DFT results

When the bound B–vacancy pair, with the vacancy on the C site, in C1 Ta1 [Fm-3m, #225] (B next to 6 Ta, including the vacancy's formation, B taken from α-rhombohedral B, removed C referred to the pure element) is calculated with r2SCAN+rVV10 on rescaled r2SCAN geometries (remark: not checked against measurements), the solution energy (without zero-point energy) is -0.03 eV.
We ran RPBE on r2SCAN geometries on an extra Al atom in amorphous W2N (relaxed from the largest voids, mean over sites) (remark: not checked against measurements; a learned potential made the glass; the glass settled further at some sites) and found that its solution energy (against bulk Al) is 0.09 eV.
We ran PBE0-D3(BJ) on r2SCAN+rVV10 geometries on one HF molecule in amorphous Si40C44H60 (SiC:H, [H] = 42 at.%) (at one cell's lowest site, centred 2.22 Å from the nearest atom of the undisturbed glass, closest contact H to H 1.45 Å) (remark: not checked against measurements; the glass is a bond-switching model) and found that its solution energy (from the free gas, negative if bound) is -0.24 eV.
When an iridium substitutional on aluminum (IrAl) in Al3 Sc1 [Pm-3m, #221] is calculated with RPBE on r2SCAN geometries (remark: not checked against measurements), the solution energy (against bulk Ir and bulk Al) is -1.26 eV.
When one N2 molecule in hydrogenated amorphous silicon nitride (a-SiN:H, 20 at.% H, Si44N62H26 supercell) (at one cell's lowest site, centred 2.1 Å from the nearest atom of the undisturbed glass, closest contact N to H 1.99 Å) is calculated with r2SCAN+rVV10 (remark: not checked against measurements; the glass is a bond-switching model; for the intact gas, which may also react with the glass), the solution energy (from the free gas, negative if bound) is 0.30 eV and the zero-point correction to the solution energy is 0.05 eV.
When one HF molecule in organosilicate glass (SiCOH) with one methyl group to each Si (modelled as Si22C22O33H66) (at one cell's lowest site, centred 2 Å from the nearest atom of the undisturbed glass, closest contact H to O 1.60 Å) is calculated with r2SCAN+rVV10 (remark: not checked against measurements; the glass is a bond-switching model), the solution energy (from the free gas, negative if bound) is -0.57 eV and the zero-point correction to the solution energy is 0.08 eV.
When interstitial Ir in amorphous Ru72B28 (relaxed from the largest voids, mean over sites) is calculated with PBEsol on r2SCAN geometries (remark: not checked against measurements; a learned potential made the glass), the solution energy (against bulk Ir) is 0.93 eV and the solution energy at the easiest hop's saddle (against bulk Ir) is 2.95 eV.
We ran r2SCAN+rVV10 on rescaled r2SCAN geometries on the bound S–vacancy pair, with the vacancy on the Al site, in Al1 Ti1 [P4/mmm, #123] (S next to 8 Ti and 4 Al, including the vacancy's formation, S taken from H2S with release of H2, removed Al referred to the pure element) (remark: not checked against measurements; run without spin, though r2SCAN would give the crystal moments) and found that its solution energy (without zero-point energy) is 0.27 eV and its solution energy (with zero-point energy from r2SCAN) is 0.15 eV.
We ran PBEsol on r2SCAN geometries on interstitial W in Ta2C [P-3m1] (remark: not checked against measurements) and found that its solution energy (against bulk W) is 7.92 eV.
We ran DFT (r2SCAN) on the bound vacancy–phosphorus pair in W [Im-3m, #229] (P next to 14 W, including the vacancy's formation, P taken from P2 gas) (remark: not checked against measurements) and found that its solution energy (without zero-point energy) is 0.48 eV and its solution energy (with zero-point energy) is 0.48 eV.
When interstitial Mo in amorphous TiO2 (charge +4, Fermi level at mid-gap, mean over cells' lowest sites) is calculated with DFT (r2SCAN) (remark: not checked against measurements; a learned potential made the glass; charge or spin leaves the guest in some cells), the solution energy (against bulk Mo) is -3.88 eV and the solution energy (against a free Mo atom) is -9.50 eV.
We ran optB86b-vdW on r2SCAN geometries on lithium in an interstitial position (Li_i) in Si2 W1 [I4/mmm, #139] (remark: not checked against measurements; may not be converged with the cell's size) and found that its solution energy (against bulk Li) is 3.41 eV.